{"formula": "YCuP", "case": "(11-20) film, about 8 Å thick (on the ordered crystal's own axes)", "xc": "DFT (r2SCAN)", "calculated band gap [eV]": 0.00}
{"formula": "YSc2In3N6", "sg": "No. 99", "case": "neutral Sc on the In site (ScIn) (site 1 of 3), 48-atom cell, from the pure elements", "xc": "DFT-LDA", "remark": "doubtful: it includes the strain energy of another functional's geometry", "formation energy [eV]": -4.33}
{"formula": "SrCa2MgAu4", "sg": "No. 166", "case": "(10-10) surface, 7.2 Å film", "xc": "rMS-RPBEl", "remark": "doubtful", "density of states within about 0.2 eV of the Fermi level [states/eV per atom]": 0.530}
{"formula": "K2CuNbSe4", "sg": "Fddd", "case": "(010) surface, 16.7 Å film", "xc": "DFT (r2SCAN)", "calculated band gap [eV]": 1.24}
{"formula": "CoPt3", "sg": "P4/mmm", "case": "(110) surface, 7.7 Å film", "xc": "DFT (r2SCAN)", "surface energy [J/m2]": 2.10}
{"formula": "ordered Hf0.4Zr0.4Ti0.2N", "sg": "No. 107", "case": "(110) surface, 6.7 Å film", "xc": "DFT (PBEsol)", "surface energy [J/m2]": 1.56}
{"formula": "ordered Hg0.2Zn0.8S0.6Se0.4", "sg": "No. 44", "case": "(100) surface, 3.9 Å film", "xc": "DFT-LDA", "surface energy [J/m2]": 0.45}
{"formula": "Mg2GaAl2", "sg": "No. 10", "case": "(001) surface, 20.7 Å film", "xc": "PET-OMAD-S (machine-learned potential)", "remark": "doubtful", "surface energy [J/m2]": 0.99}
{"formula": "ordered Mg0.4Cd0.2Zn0.4Se", "sg": "No. 119", "case": "neutral Cd on the Zn site (CdZn), 30-atom cell", "xc": "hybrid DFT (HSE06)", "calculated widest gap near the Fermi level [eV]": 2.429, "calculated gap between filled and empty levels [eV]": 2.429}
{"formula": "TiNb2Al9", "sg": "Fmmm", "case": "Zn substituting for Al (site 4 of 4), 1 in 27", "xc": "HISS", "density of states within about 0.4 eV of the Fermi level [states/eV per atom]": 0.238}
{"formula": "Li2NiIn", "sg": "No. 216", "case": "Au substituting for Li (AuLi) (next to 4 Li and 4 Ni), 1 in 16", "xc": "DFT (r2SCAN)", "substitution energy [eV]": -0.59}
{"formula": "Ti4MoCo3", "sg": "No. 123", "case": "(110) surface, 4.3 Å film", "xc": "DFT (PBEsol)", "surface energy [J/m2]": 2.22}
{"formula": "Pd2AgSn4", "sg": "R-3m", "case": "(10-11) surface, 3.7 Å film", "xc": "r2SCAN+D3(BJ)", "surface energy [J/m2]": 0.88}
{"formula": "V8Zn", "sg": "I4/mmm", "case": "Mo substituting for V (next to 12 V and 2 Zn), 1 in 24", "xc": "DFT-LDA", "remark": "doubtful: it includes the strain energy of another functional's geometry", "substitution energy [eV]": -0.02}
{"formula": "Ti2S3", "sg": "No. 148", "case": "Sn substituting for Ti (SnTi) (site 2 of 3), 1 in 12", "xc": "BLYP", "density of states within about 0.4 eV of the Fermi level [states/eV per atom]": 0.641}
{"formula": "BaOsFeO6", "sg": "P312", "case": "(11-20) surface, 7.6 Å film", "xc": "DFT (r2SCAN)", "remark": "doubtful: the reference from which the result counts may be unsound", "surface energy [J/m2]": 0.34}
{"formula": "V3CrAl2C2", "sg": "No. 156", "xc": "PBEsol+DMFT", "largest lasting moment of a d shell in the paramagnet [μB]": 0.246, "largest instantaneous moment of a d shell [μB]": 1.922, "mass enhancement of the quasiparticles": 1.228}
{"formula": "SrMgLaIn", "sg": "No. 99", "case": "(110) surface, 5.6 Å film", "xc": "DFT (r2SCAN)", "surface energy [J/m2]": 0.69}
{"formula": "tetragonal BaMoO4", "case": "(001) surface, 6.3 Å film", "xc": "DFT (PBEsol)", "electron affinity [eV]": 2.78}
{"formula": "Zn3Al", "sg": "No. 123", "case": "Cu substituting for Zn (CuZn) (next to 4 Al and 8 Zn), 1 in 24", "xc": "DFT-LDA", "density of states within about 0.4 eV of the Fermi level [states/eV per atom]": 0.292}
{"formula": "BaZnIn6", "sg": "No. 123", "case": "neutral Ba vacancy (VBa), 32-atom cell, from the pure elements", "xc": "DFT (PBEsol)", "formation energy [eV]": 2.82}
{"formula": "TiCoAl", "sg": "No. 107", "xc": "DFT (r2SCAN)", "lattice constant a [Å]": 2.824, "lattice constant c [Å]": 10.08}
{"formula": "In5NAs3Sb", "sg": "No. 160", "case": "Te substituting for Sb (TeSb), 1 in 4", "xc": "PBEsol+D3(BJ)", "density of states within about 0.4 eV of the Fermi level [states/eV per atom]": 0.105}
{"formula": "Hf2TaIr", "sg": "No. 123", "xc": "DFT (PBEsol)", "density of states within about 0.2 eV of the Fermi level [states/eV per atom]": 0.856, "mean Fermi velocity [10⁵ m/s]": 3.833, "elastic constant C11 [GPa]": 206.3, "elastic constant C12 [GPa]": 210.0, "elastic constant C13 [GPa]": 143.8, "elastic constant C33 [GPa]": 225.8}